a free-standing (110) film of 8 cation layers cut from monoclinic (P21/c) Hf0.5Zr0.5O2, Hf and Zr in alternate planes, with 3 HF taken up on each face per 38 Å² cell / PBEsol on r²SCAN+rVV10 geometries (remark: not checked against measurements) / γ_surf (mean of both faces, relative to the crystal and free HF at 0 K): -0.90 J/m2 / energy measured from the monoclinic (P21/c) bulk and a reservoir of free HF at 0 K: -267.9 meV per cation / parent-crystal ΔE vs. bulk monoclinic (P21/c): 0.1 meV per cation / ΔE_ads per HF vs. the bare slab (exothermic if negative): -1.867 eV
t-HfO2 (001) slab in vacuum (P42/nmc, 2 cation layers), reference cell for hkl: 3.6 × 3.6 × 5.2 Å, adsorbate loading per face: 2 H2O per 25 Å² / PBEsol on r²SCAN+rVV10 geometries (remark: the same calculation in r2SCAN+rVV10 missed its lab check; it may have no barrier to the lower form; only metastable) / γ_surf (mean of both faces, relative to the crystal and free H2O at 0 K): -0.11 J/m2